Compound & Case & Method & Remark & Result \\
\hline
O diffusion along the coincidence interface of Ir(111) with N-terminated wurtzite AlN(000-1) & 4:3 coincidence cell, rotation angle 30°, AlN strained by 1% and 1% & r²SCAN & this method missed its lab check; an idealized interface & energy penalty for substitutional occupancy by O relative to its most stable state there 1.08 eV \\
bulk diffusion of O in Mo & - & rev-vdW-DF2 & the same calculation in r2SCAN missed its lab check & energy penalty for substitutional occupancy by O relative to its most stable state there 0.27 eV; energy penalty for interstitial occupancy by O relative to its most stable state there 0.00 eV \\
O diffusion along the Σ11 symmetric tilt grain boundary of fcc Ir with boundary plane (113) and tilt axis [1$\bar{1}$0] & - & r²SCAN & this method missed its lab check & energy penalty for substitutional occupancy by O relative to its most stable state there 0.00 eV; energy penalty for interstitial occupancy by O relative to its most stable state there 0.49 eV \\